Calculated properties

According to transition-state theory on HSE06-D3(BJ)//r²SCAN+rVV10, the reaction O-H* + Hf(MeCp)2Me2 → O-Hf(MeCp)2Me* + CH4 (Hf(MeCp)2Me2 = dimethylbis(methylcyclopentadienyl)hafnium) on β-Si3N4(0001) with 6.0 OH and 6.0 NH per nm² (1.50 nm² cell, gas at 10 Pa) (remark: not checked against measurements; the slab has a lower form) has an E_a for desorption of the gaseous product (Arrhenius, 250 °C) of 0.06 eV and a log10 of the first-order rate constant for desorption of the gaseous product in s⁻¹ at 250 °C of 12.2.
According to transition-state theory on r²SCAN+rVV10, the reaction O-H* + EtI → O-C2H5* + HI (EtI = iodoethane) on methylated amorphous SiO2 (a model of SiOCH), with 2.8 Si-CH3 and 1.4 OH per nm² (1.45 nm² cell, gas at 10 Pa) (remark: not checked against measurements; one patch of a glass that a learned potential made; the slab may have a lower form) has an E_a for desorption of the gaseous product (Arrhenius, 250 °C) of 0.22 eV, a log10(ν_des / s⁻¹) of the gaseous product at 250 °C of 15.2 and a log10 of the first-order rate constant for desorption of the gaseous product in s⁻¹ at 250 °C of 13.0.